DFT results

## m-hafnia, H–H complex (Hᵢ–Hᵢ), charge -1, spin 1/2, about Ci symmetry, nucleus: Hf with 7 O at 2.05 to 2.25 Å, 4.62 Å from the atom with the most spin, mean of 2 alike
DD-PBE0 on HSE06 geometries results
remark: hardly checked against measurements for such a metal; this charge is never the stable one; the orbital term is left out, and may be large; the isotropic part lacks core polarization
isotropic ¹⁷⁷Hf hyperfine coupling a: 9.67 MHz
axial ¹⁷⁷Hf hyperfine coupling b (A∥ = a + 2b): -0.28 MHz

## the gas-phase dissociative electron attachment e⁻ + H2CS → HCS + H⁻
CCSD(T)//ωB97X-D3(BJ) results
remark: not checked against measurements
thermochemical threshold energy at 0 K: 3.18 eV

## As + Sr system (two neutral atoms in free space), state: lowest found, energy reference: free atoms
scalar-relativistic LDA results
remark: not checked against measurements
interaction energy (0.3 Å apart): 8031.8 eV
interaction energy (0.35 Å apart): 5418.9 eV
interaction energy (0.4 Å apart): 3764.6 eV
interaction energy (0.45 Å apart): 2685.2 eV
interaction energy (0.5 Å apart): 1983.2 eV
interaction energy (0.6 Å apart): 1097.4 eV

## rearranged form of amorphous SiO2 with OH, then modified (added HF: 0.7 per nm²), recoil ejection of F from the surface, 1.45 nm² slab at 0 K, F launched along the outward normal from 1.47 Å below the top atom, 1 bond to substrate Si
RPBE on r2SCAN geometries results
remark: not checked against measurements; a learned potential made the glass
frozen-atom removal energy (to take neutral F far away with every atom frozen): 6.78 eV

## monoclinic P21/c Hf₀.₅Zr₀.₅O₂ with 6.25% cation-site Cd doping and 3.12% of O sites vacant for charge compensation, σ = 0, single SQS configuration, Hf₁₅Zr₁₅Cd₂O₆₂
LDA results
remark: not checked against measurements
mean optical permittivity: 5.08

## rhombohedral ZnInGaO₄ (indium gallium zinc oxide) [R3m], Pt on the In site (PtIn), ordered cell, q = +1, no phonon-electron scattering, n_def = 1e20 cm⁻³, isotropic average
HSE06 (partly with r2SCAN force constants) + T-matrix and Boltzmann transport results
remark: the same calculation in r2SCAN missed its lab check on dopants that give free carriers; the real, disordered material conducts heat much less well
lattice thermal conductivity at 300 K (with only the defect's mass change): 22.8 W/(m K)

## monoclinic ZrO₂(1̄11), hydroxylated (4.5 bridging OH per nm²), reaction [C5H7O2]* + Ru(tmm)(CO)3 → [C5H7O2]Ru(tmm)(CO)2* + CO (Ru(tmm)(CO)3 = tricarbonyl(trimethylenemethane)ruthenium) at a full inhibitor layer of acetylacetone (enol) (bound by Hacac + OH* → C5H7O2* + H2O; 3.0 per nm²), lateral cell area 1.33 nm², under 10 Pa of gas
transition-state theory on ωB97M-V//r2SCAN+rVV10 results
remark: not checked against measurements; from a constrained structure, not a true saddle; with estimated vibrations
log10 of the rate constant of the reaction from the adsorbed state in s⁻¹ (250 °C): -35.5

## ruthenium (0001) bearing a complete H adlayer in the fcc positions, O atom (in CH3O; bonded to C, and to 3 Ru of the surface) of reacted HCHO (turned into CH3O (with H from the slab, on Ru)), surface concentration Γ = 0.99 nm⁻²
RPBE ΔSCF on r2SCAN+rVV10 geometries results
remark: not checked against measurements; other products may be lower
core-level O 1s binding-energy shift (relative to O bonded to C in gaseous HCHO, after adding the adsorbate-free surface's work function): -3.19 eV

## intermediate in the aqueous oxidation of the Si-Si bond of Si(OH)-Si under the dimer of a nine-atom cage cut from Si(100) and capped with H (a cluster model of silicon) by peracetic acid, 3 further explicit waters, etchant at 1 mol/L, multistep oxidation; at this point: adduct
B3LYP-D4/C-PCM results
Si-Si distance (bond to the leaving group): 2.400 Å

## gaseous InClBr⁻, singlet, anion of: bromochloroindium
ωB97X-D3(BJ) results
Hirshfeld charge on the In atom: 0.02 e
Hirshfeld charge on the Cl atom: -0.51 e
Hirshfeld charge on the Br atom: -0.51 e

## HfO₂:Sr (Pca2₁, 3.12% cation-site substitution, 1.56% of O sites vacant for charge balance), film orientation (111), biaxial strain +1%, one Hf₃₁SrO₆₃ SQS, switching path: uniform, polar ↔ spacer layer swap
LDA results
remark: the same calculation in r2SCAN+rVV10 missed its lab check; another path to the same state is lower; real films switch at far lower fields
intrinsic coercive field from the path's steepest slope (forward): 14.8 MV/cm
intrinsic coercive field from the path's steepest slope (backward): 14.5 MV/cm

## electron-attachment-induced fragmentation of vapor-phase HNiPr₂ into (CH₃)₂CHNHCH(CH₂)CH₃⁻ and neutral H, parent molecule: diisopropylamine
PBE0-D3(BJ)//ωB97X-D3(BJ) results
remark: not checked against measurements
thermochemical threshold energy at 0 K: 3.95 eV

## L10 PtCd
PBEsol + Boltzmann transport with electron-phonon scattering results
remark: the same calculation in r2SCAN missed its lab check
phonon-limited resistivity at 295 K (along a): 4.29 μΩ cm
phonon-limited resistivity at 295 K (along c): 2.53 μΩ cm
phonon-limited resistivity at 295 K (from the conductivity's mean over directions): 3.48 μΩ cm
electron mean free path at 295 K, as ρλ over the phonon-limited resistivity: 30.7 nm

## Cl substituting for Mo at the (112)[1-10] symmetric tilt grain boundary in C11b MoSi2, substituting on the most open Mo site, one solute atom per 0.82 nm²
r2SCAN results
remark: not checked against measurements; the solute relaxes over 1 Å off that site
segregation energy from a substitutional site in bulk MoSi2 (negative if bound): -2.13 eV

## Pb2ZrTiO6 [R3m], interstitial Ru
DD-RSH-CAM results
remark: a lower state may be missing; less sure for a partly filled d or f shell; this method missed its lab check
transition level above valence band (+2/+1): 2.56 eV
transition level below conduction band (+2/+1): 1.82 eV
transition level above valence band (+1/0): 3.19 eV
transition level below conduction band (+1/0): 1.20 eV

## layered hexagonal GaN co-doped with 4.17 cat% Ca and 2.08 cat% Ta, held flat, σ = 0, single SQS configuration, Ga₄₅Ca₂TaN₄₈
PBEsol results
remark: not checked against measurements
energy relative to the wurtzite phase: 402.6 meV per formula unit

## substitutional Cu at a lattice site 4.6 Å below the stepped Ir(211) surface
BEEF-vdW on rescaled rev-vdW-DF2 geometries results
remark: the same calculation in rev-vdW-DF2 missed its lab check on pure metals
substitution energy (Cu taken from solid Cu, Ir returned to solid Ir): 0.56 eV

## gaseous CH2SiMe3, name: trimethylsilylmethyl radical
r2SCAN-D4//ωB97X-D3(BJ) results
remark: this method's mean absolute error is over its lab check's limit
adiabatic electron affinity: 0.68 eV

## single Na atom on freestanding pristine monolayer 1H-MoSe₂, relaxed adsorption geometry
r2SCAN+rVV10 results
remark: this method missed its lab check
distance from the sheet's mid-plane: 3.74 Å

## amorphous Si₃N₄ with 4.3×10¹⁴ cm⁻² NH₂ and 4.3×10¹⁴ cm⁻² NH, reaction N-H* + HfCl4 → N-HfCl3* + HCl at a full inhibitor layer of trichloro(propyl)silane (bound by Si(nPr)Cl3 + H* → SiC3H7Cl2* + HCl; 2.6 per nm²), less one molecule per cell,, lateral cell area 1.16 nm², under 10 Pa of gas
transition-state theory on HSE06-D3(BJ)//r2SCAN+rVV10 results
remark: not checked against measurements; an unconfirmed saddle; its edge-sharing tetrahedra may be unusually reactive; one patch of a glass that a learned potential made; the slab has a lower form; with estimated vibrations
log10 of the net rate per site in s⁻¹, ignoring competing reactions (150 °C): -11.5
log10 of the net rate per site in s⁻¹, ignoring competing reactions (250 °C): -9.7
log10 of the net rate per site in s⁻¹, ignoring competing reactions (350 °C): -8.4

## gas-phase dissociation GaCl2(OMe) → GaCl2 + OCH3
PBE0-D3(BJ)//ωB97X-D3(BJ) results
remark: not checked against measurements
bond dissociation energy at 0 K: 3.41 eV

## the gas-phase dissociative ionization e⁻ + V(O)Me3 → V(O)Me2 + CH3⁺ + 2 e⁻
B2GP-PLYP-D3(BJ)//ωB97X-D3(BJ) results
remark: not checked against measurements
thermochemical threshold energy at 0 K: 12.48 eV

## cubic Cu (copper) [Fm3̄m], under uniaxial tension along [210], all other stress components relaxed
r2SCAN results
shortest Cu-Cu distance (among the unstrained crystal's neighbours, at the highest stress): 2.48 Å
longest Cu-Cu distance (among the unstrained crystal's neighbours, at the highest stress): 2.70 Å

## Si on Ru's site in a stack of amorphous HfO2 between Ru(0001) electrodes, topmost electrode plane facing the oxide at interface 1, 1 Hf + 9 Ru ligands, Ns = 10.5×10¹³ cm⁻²
HSE06 results
remark: one site in one model; run without spin
Bader charge of the Si atom: 0.15 e